DFT results

crystal  space group  system  functional  result
Ag3Cd2BiO6  C2/m  (010) surface, 5.1 Å film  DFT-r2SCAN  E_vac − E_CBM 4.7 eV
tetragonal strontium rhodium platinum silicide (Sr₂RhPt₃Si₄)  P-4m2, No. 115  La-on-Sr substitution (La_Sr), 1 in 8  DFT-PBEsol  lattice constant a 4.186 angstrom; c 10.08 angstrom; average distance from the dopant site to its 16 nearest neighbors 3.239 angstrom; relative variation of the volume per atom -0.020 %